amorphous In-Zn mixed oxide with a molar In-to-Zn ratio of 1:2, O atom (bonded to 2 In and 2 Zn; 3.27 Å from the defect) at interstitial H (charge -1; as H on metal; nearest metals Zn at 1.8 Å, In at 2.0 Å, In at 2.1 Å, Zn at 2.9 Å and Zn at 2.9 Å)
functional: DFT (r2SCAN)
remark: such values missed their lab check; a learned potential made the glass; usually not the lowest form at this charge; includes a lasting rearrangement of the glass
¹⁷O quadrupole coupling constant (C_Q): 1.68 MHz
η_Q: 0.23

α-AlF3(01-12) + 1 AlF3, ligand transfer F* + B(CH3)3 → CH3* + BF(CH3)2, which hands CH3 to the added Al atom (originally bonded to 5 F), 1.92 nm² cell
functional: rev-vdW-DF2//r2SCAN+rVV10
remark: r2SCAN+rVV10 missed its lab check on barriers; a higher saddle may lie on the way; the saddle covers only a later part of the step; the saddle covers only part of the step
backward barrier from the adsorbed product state: 0.68 eV

CO adsorbed on Ir(211) precovered with 9.1 O per nm², 1.09 nm² cell
functional: optB88-vdW//rev-vdW-DF2
remark: the same calculation in rev-vdW-DF2 missed its lab check on clean surfaces; the layer has a lower arrangement that the search missed; the search may have missed a lower arrangement of the layer
chemisorption or physisorption energy (negative if bound): -1.81 eV
coverage-induced change in adsorption energy from the clean surface (positive if weaker): 0.59 eV

one Fe atom on suspended single-layer 1H-WSe2 with one O substituting for Se on the upper side, where it lands from below
functional: r2SCAN+rVV10
Bader charge of Fe: 0.52 e
m_Hirshfeld(Fe): 2.36 Bohr magnetons
net magnetic moment (spin): 2 Bohr magnetons
shortest Fe–Se distance d_min: 2.25 Å
shortest Fe–W distance d_min: 2.59 Å

NbSi2 (P6222), interstitial Ti
functional: DFT (r2SCAN)
remark: not checked against measurements
Ti defect formation energy (reference: elemental bulk Ti): 3.75 eV

wurtzite BeO (P63mc), F on O's site next to Li on Be's site, in its lowest form at each charge
functional: DFT (r2SCAN)
remark: the pair may not be bound; not checked against measurements
(0/2−) CTL above the VBM: 7.79 eV
pressure coefficient of ε(0/-2) − E_V: 30 meV/GPa
linear pressure coefficient of E_CBM − ε(0/-2): 19 meV/GPa

(V_O + Cl) near the interface of amorphous SiO2 with overlying orthorhombic HfO2(100), 0.3 Å into the orthorhombic HfO2 from interface 1
functional: HISS
remark: one site in one model; the passivant doesn't stay bonded at the defect; its depth differs with its charge; not checked against measurements
binding energy (positive if bound) relative to a free Cl atom (Fermi level at the VBM of orthorhombic HfO2): 2.92 eV

[Co(C4H3O6)(H2O)3] dissolved in water, octahedral, singlet, ligand bound by 1 alcohol O and 2 carboxyl O, protonated at alcohol O; ligand, in any protonation state: L-tartrate
functional: ωB97M-V/SMD//B3LYP-D4 with 12 explicit outer waters
combined IAO charge of all outer-sphere H2O molecules: 0.15 e

amorphous In-Ga-Zn-O (In:Ga:Zn = 3:2:1), O atom (bonded to 2 Ga and 1 Zn at 1.86 to 1.93 Å), defect-free, quenched sample 7
functional: r2SCAN with semicore states
remark: such values missed their lab check; a learned potential made the glass
¹⁷O quadrupole coupling constant (C_Q): 4.96 MHz

CHCC(a) → CH(a) + C2(a), Ti5Si3(0001), Si/Ti termination
functional: r2SCAN+rVV10//rev-vdW-DF2
remark: the same calculation in rev-vdW-DF2 missed its lab check; run without spin, with rev-vdW-DF2's change with spin added; the program warned about an electronic state
intrinsic activation energy of the surface step, from the adsorbed reactant: 1.50 eV

bare AlN(10-10), intact adsorbed Si2Cl6, coverage 1.08 per nm²
functional: r2SCAN on r2SCAN+rVV10 geometries
remark: at best metastable, as a reacted form is lower
adsorbate-induced vacuum level shift relative to the adsorbate-free surface: -0.61 eV

diamond-cubic Ge (Fd-3m), F interstitial defect next to an Al substitutional (F_i–Al_Ge), at the measured lattice, charge 0, C1 but nearly Cs symmetry, local vibrational mode: the 3rd highest of 4, an asymmetric Ge-Al-Ge stretch
functional: DFT (r2SCAN)
remark: the cell may be too small
ω_harm: 404 cm^-1
ω_harm (64-site cell, 1 k-point): 398 cm^-1

the reaction CH3CH2I* → CH2CH2I* + H* on Mo(110) precovered with 2.3 (EtCp) per nm², 1.75 nm² cell
functional: RPBE//rev-vdW-DF2
remark: the path may rise further; only an estimate, as no saddle converged; a reactant or product has no intact minimum; further bonds break past the saddle; the reactant is unbound in this method, so this means little
intrinsic activation energy of the surface step, from the adsorbed reactant: 0.53 eV

Al(CH3)3 adsorbed on Rh(111) precovered with 1.3 hfac per nm², 1.57 nm² cell, hfac: hexafluoroacetylacetonate
functional: rev-vdW-DF2
remark: this method missed its lab check on clean surfaces; an adsorbed state may be short-lived; the clean surface's cell may differ in width
coverage-induced change in adsorption energy from the clean surface (positive if weaker): -0.17 eV

baddeleyite (ZrO2), Nb incorporated on the Zr sublattice next to Ge incorporated on the Zr sublattice (NbZr–GeZr), charge -2, spin 1/2, about C1 symmetry, nucleus: Nb with 7 O at 2.00 to 2.28 Å, part of the defect and with the most spin
functional: hybrid DFT (HSE06)
Voronoi spin population of the atom: 0.759 electrons
s-projected spin magnetization within the atom's PAW sphere: 0.005 electrons
local p-channel spin population (PAW-sphere projection): 0.007 electrons
N_d↑ − N_d↓ in the atom's PAW sphere: 0.742 electrons

amorphous In-Ga oxide (In:Ga = 2:1), O atom (bonded to 3 In and 1 Ga; 3.28 Å from the defect) at interstitial H (charge -1; as a hydroxyl; nearest metals In at 2.1 Å, In at 2.4 Å, In at 2.4 Å, In at 2.7 Å and In at 2.8 Å)
functional: DFT (r2SCAN)
remark: such values missed their lab check; a learned potential made the glass; the structure isn't a minimum in HSE06; it may ionize in a larger cell; metals trap two of the electrons, and in HSE06 such forms are almost never as stable as charge +1
¹⁷O quadrupole coupling constant (C_Q): -1.87 MHz
η_Q: 0.50